Computed values

r²SCAN predicts that CaPr₂Cu₄P₄ (calcium praseodymium copper phosphide) in C2/m has a transmittance of daylight through a film 200 nm thick of 0.00 %, a plasmonic quality −ε1/ε2 at 555 nm of 0.00, a reflectance at 555 nm of 42 % and a contrast of the reflectance between polarisations at 555 nm of 5 points.
r²SCAN+rVV10 predicts that Cu₂TiTe₃ (copper titanium telluride) in C2/m has a transmittance of daylight through a film 200 nm thick of 0.00 %, a plasmonic quality −ε1/ε2 at 555 nm of 0.00, a reflectance at 555 nm of 41 % and a contrast of the reflectance between polarisations at 555 nm of 3 points.
r²SCAN gives TaAs (tantalum arsenide) in I4₁md a transmittance of daylight through a film 200 nm thick of 0.00 %, a plasmonic quality −ε1/ε2 at 555 nm of 0.00, a reflectance at 555 nm of 47 % and a contrast of the reflectance between polarisations at 555 nm of 3 points.
r²SCAN+rVV10 gives stannite-type Cu₂HgSnTe₄ a transmittance of daylight through a film 200 nm thick of 0.00 %, a plasmonic quality −ε1/ε2 at 555 nm of 0.00, a reflectance at 555 nm of 33 % and a contrast of the reflectance between polarisations at 555 nm of 1 points.
r²SCAN gives CuPt-ordered In₂SbAs a transmittance of daylight through a film 200 nm thick of 0.00 %, a plasmonic quality −ε1/ε2 at 555 nm of 0.00, a reflectance at 555 nm of 39 % and a contrast of the reflectance between polarisations at 555 nm of 1 points.
r²SCAN+rVV10 gives NaZn4Sb3 in P63/mmc a transmittance of daylight through a film 200 nm thick of 1 %, a plasmonic quality −ε1/ε2 at 555 nm of 0.00, a reflectance at 555 nm of 44 % and a contrast of the reflectance between polarisations at 555 nm of 3 points.